Simulation summary

* orthorhombic Hf0.5Zr0.5O2 between TiN(111) electrodes with 5.6 more O per nm², La on Zr's site (2.9 Å into the orthorhombic Hf0.5Zr0.5O2 from the electrode's outer plane that the polarization points away from; nearest its centre are La at 0.0 Å, O at 2.2 Å and O at 2.3 Å) in a stack: PBEsol on r2SCAN geometries (remark: atoms' shifts narrowly missed their lab check; one small model of the interface; the oxide has a head-to-head domain wall) initial-state O 1s binding-energy shift caused by the defect (one atom 3.0 Å from the defect's centre) 0.08 eV, initial-state Ti 2p binding-energy shift caused by the defect (one atom 3.1 Å from the defect's centre) -0.14 eV, initial-state O 1s binding-energy shift caused by the defect (one atom 3.2 Å from the defect's centre) 0.00 eV, initial-state Hf 4f binding-energy shift caused by the defect (mean over 2 atoms 3.5 Å from the defect's centre) -0.17 eV, initial-state Zr 3d binding-energy shift caused by the defect (one atom 3.6 Å from the defect's centre) -0.12 eV, initial-state O 1s binding-energy shift caused by the defect (mean over 2 atoms 3.6 Å from the defect's centre) -0.08 eV
* 4H-SiC/SiO2 heterostructure formed on the polar faces, C dangling bond (backed by three Si, a C adatom over a second-layer C) with N in place of the C (charge 0; 0.3 Å into the amorphous SiO2 from the interface at the Si face (0001) of 4H-SiC; nearest its centre are N at 0.0 Å, Si at 1.8 Å and Si at 1.8 Å) in a stack: PBEsol on HSE06 geometries (remark: atoms' shifts narrowly missed their lab check; one small model of the interface; atoms move off their sites) initial-state O 1s binding-energy shift caused by the defect (one atom 3.5 Å from the defect's centre, the higher in value of 2 sorts there) -0.07 eV, initial-state Si 2p binding-energy shift caused by the defect (one atom 3.6 Å from the defect's centre) 0.56 eV, initial-state O 1s binding-energy shift caused by the defect (one atom 3.7 Å from the defect's centre, the lower in value of 2 sorts there) -0.24 eV, initial-state O 1s binding-energy shift caused by the defect (one atom 3.7 Å from the defect's centre, the higher in value of 2 sorts there) -0.17 eV, initial-state C 1s binding-energy shift caused by the defect (one atom 3.7 Å from the defect's centre, the lower in value of 2 sorts there) 0.04 eV, initial-state C 1s binding-energy shift caused by the defect (one atom 3.7 Å from the defect's centre, the higher in value of 2 sorts there) 0.10 eV
* HfO2-covered Si(001), Si dangling bond (backed by two Si and one O) with B in place of the Si (charge 0; 1.1 Å into the Si from the interface; nearest its centre are B at 0.0 Å, O at 1.3 Å and Si at 2.0 Å) in a stack: PBEsol on HSE06 geometries (remark: atoms' shifts narrowly missed their lab check; one small model of the interface) initial-state O 1s binding-energy shift caused by the defect (one atom 1.3 Å from the defect's centre) 0.57 eV, initial-state Si 2p binding-energy shift caused by the defect (one atom 2.0 Å from the defect's centre) -0.04 eV, initial-state Si 2p binding-energy shift caused by the defect (one atom 2.1 Å from the defect's centre) -0.02 eV, initial-state Si 2p binding-energy shift caused by the defect (one atom 2.9 Å from the defect's centre) 0.16 eV, initial-state Si 2p binding-energy shift caused by the defect (mean over 2 atoms 3.2 Å from the defect's centre) 0.01 eV, initial-state Si 2p binding-energy shift caused by the defect (mean over 3 atoms 3.7 Å from the defect's centre) -0.04 eV
* amorphous Hf0.5Zr0.5O2 on an amorphous SiO2 substrate, interstitial H (charge +1; 2.0 Å into the amorphous SiO2 from the interface; nearest its centre are H at 0.0 Å, O at 1.0 Å and Si at 2.3 Å) in a stack: PBEsol on HSE06 geometries (remark: atoms' shifts narrowly missed their lab check; one small model of the interface) initial-state O 1s binding-energy shift caused by the defect (one atom 1.0 Å from the defect's centre) 2.55 eV, initial-state Si 2p binding-energy shift caused by the defect (one atom 2.3 Å from the defect's centre) 1.04 eV, initial-state O 1s binding-energy shift caused by the defect (one atom 2.7 Å from the defect's centre, the lower in value of 2 sorts there) 0.47 eV, initial-state O 1s binding-energy shift caused by the defect (one atom 2.7 Å from the defect's centre, the higher in value of 2 sorts there) 0.65 eV, initial-state O 1s binding-energy shift caused by the defect (one atom 2.8 Å from the defect's centre) 0.47 eV, initial-state Hf 4f binding-energy shift caused by the defect (one atom 3.0 Å from the defect's centre) 0.62 eV